Calculated properties

Ta(HBr)(NH₂)Br/ε-TaN(101̄1) (N-terminated surface) by rev-vdW-DF2 → net atoms-in-molecules (AIM) charge of the adsorbate 0.48 e, adsorption-induced work function change at a coverage of one adsorbate per 1.12 nm² -0.21 eV, highest harmonic wavenumber of the adsorbate 3411 cm⁻¹
a-Si₃N₄ slab terminated by NH₂ (4.3 nm⁻²) and NH (4.3 nm⁻²), reaction MoF6 → MoF5* + F* at a full inhibitor layer of acetic acid (bound by AcOH + NH2* → C2H3O2* + NH3; 4.3 per nm²), lateral cell area 1.16 nm², under 10 Pa of gas by transition-state theory on optB88-vdW//r2SCAN+rVV10 (remark: not checked against measurements; from a constrained structure, not a true saddle; its edge-sharing tetrahedra may be unusually reactive; one patch of a glass that a learned potential made; the slab has a lower form; with estimated vibrations) → activation energy of the reaction from the adsorbed state, from the local Arrhenius slope at 400 °C 0.55 eV, lg(k/s⁻¹) for the reaction starting from the adsorbed state, 400 °C 6.9, log10 of the back-reaction rate constant in s⁻¹ at 400 °C 6.1, lg(r_f / s⁻¹) per site, reverse reaction excluded, T = 400 °C -0.1
clean (110) facet of W, reaction [C2H3O2]* + Mo(PhEt)2 → [C2H3O2]Mo(PhEt)* + PhEt (Mo(PhEt)2 = bis(ethylbenzene)molybdenum) at a full inhibitor layer of acetic acid (bound by AcOH → C2H3O2* + ½ H2; 7.4 per nm²), lateral cell area 1.48 nm², under 10 Pa of gas by transition-state theory on rev-vdW-DF2//r2SCAN+rVV10 (remark: not checked against measurements; from a constrained structure, not a true saddle; with estimated vibrations) → log10 of the net rate per site in s⁻¹ at 150 °C, ignoring competing reactions -17.4, log10 of the net rate per site in s⁻¹ at 250 °C, ignoring competing reactions -14.7, log10 of the net rate per site in s⁻¹ at 350 °C, ignoring competing reactions -12.8
solid Ni(tmeda)(acac)2, molecular crystal, space group Pc, 2 formula units per primitive cell by rev-vdW-DF2 → average Ni–O bond length 2.032 Å, average Ni–N bond length 2.181 Å, shortest intermolecular carbon–hydrogen contact distance 2.68 Å, intermolecular d_min(H···H) 2.12 Å, intermolecular d_min(C···C) 3.48 Å
HI/Mo(111) by r2SCAN+rVV10//rev-vdW-DF2 (remark: the same calculation in rev-vdW-DF2 missed its lab check on binding energies) → free energy of adsorption with harmonic vibrational contributions at 200 °C and 10 Pa 0.15 eV, free energy of adsorption with harmonic vibrational contributions at 300 °C and 10 Pa 0.37 eV, free energy of adsorption with harmonic vibrational contributions at 400 °C and 10 Pa 0.59 eV
bilayer of a-HfO₂ on top of a-InGaZnO₄, Ga atom (bonded to 3 O at 1.91 to 2.00 Å and 1 In at 2.96 Å; 1.6 Å from the defect's centre; 6.6 Å into the amorphous InGaZnO4 from the interface) at an O vacancy (charge 0; 6.5 Å into the amorphous InGaZnO4 from the interface) in a stack by PBEsol ΔSCF on HSE06 geometries (remark: atoms' shifts narrowly missed their lab check; one small model of the interface) → ΔBE(Ga 2p) vs. the interior mean of defect-free amorphous InGaZnO₄ -0.12 eV, ΔE_init(Ga 2p) relative to the mean binding energy inside defect-free a-InGaZnO₄ 0.50 eV, final-state contribution to the Ga 2p core-level shift relative to the mean line inside defect-free amorphous InGaZnO₄ -0.62 eV
CH3CHCH2N(CH3)CH3 adsorbed on Al-terminated θ-CuAl2(001) by rev-vdW-DF2 (remark: this method missed its lab check) → formation energy relative to CH₄(g), NH₃(g) and H₂(g) 2.89 eV
OH-terminated amorphous Al₂O₃ (7.2 OH nm⁻²), reaction O-H* + HBpin → O-B(pin)* + H2 (HBpin = pinacolborane), lateral cell area 1.11 nm², under 10 Pa of gas by transition-state theory on HSE06-D3(BJ)//r2SCAN+rVV10 (remark: r2SCAN+rVV10 missed its lab check on sticking probabilities; a higher saddle may lie on the way; one patch of a glass that a learned potential made; other bonds change too; the slab has a lower form) → log10 of the back-reaction rate constant in s⁻¹ at 250 °C -1.9, log10 of the reaction probability per surface collision at 250 °C -0.8